[r2SCAN+D3(BJ)] WO3 (space group Cmcm): density = 6.037 g/cm3, cell length a = 3.765 Å, b-axis length = 9.571 Å, unit-cell edge length c = 7.078 Å, ⟨dNN⟩ (W site, 4-fold coordination) = 1.846 Å; vs measured: WO3 (P21/c): density 7.16 g/cm³ (crystalline, approximate)